[DFT (PBEsol)] SnOSe (space group Cm, no. 8): cell volume per atom = 20 A^3/atom
[r2SCAN meta-GGA] PbSnAs2 (space group R3m, no. 160) (remark: doubtful: it includes the strain energy of another functional's geometry): ΔE_f = 0.0 eV per atom
[optB88-vdW] BN (space group Fmm2, no. 42), -3.6% biaxial strain parallel to (010), zero out-of-plane strain: energy relative to the unstrained structure = 87.63 meV/atom, average in-plane stress (tensile positive) = -47.09 GPa
[r2SCAN meta-GGA] HfTi3N4 (space group C2/m): calculated band-gap energy = 0.0 eV
[DFT (PBEsol)] Pd2In3 (space group P-3m1): DOS within ~0.2 eV of E_F = 0.310 states/eV per atom
[HSE06 hybrid DFT] ZrTiSnSe6, sheet, +2.4% biaxial strain in its plane: calculated band-gap energy = 1.1 eV
[DFT (PBEsol)] MgSnN2 (space group P3m1, no. 156): cell volume per atom = 14 A^3/atom
[DFT (PBE)] ScGaO3 (space group R3c, no. 161): cell volume per atom = 11 A^3/atom